At the DFT (PBEsol) level, CsH3Cu2S2O10 in C2/m, monoclinic shows a computed band gap of 0.00 eV.

At the r²SCAN+rVV10 level, Mo2PtSe2Te4 in P-6m2, hexagonal (+2% isotropic strain within the (0001) plane) shows a computed band gap of 0.00 eV.

Measurements on SnSe (Pnma) at ambient pressure find a band gap of 0.9 eV (indirect). According to hybrid DFT (HSE06), SnSe in I4/m (at 3 GPa) has a computed band gap of 0.70 eV.

At the TPSSh level, AgH4WNTe4 in I-4, tetragonal shows a computed band gap of 1.09 eV.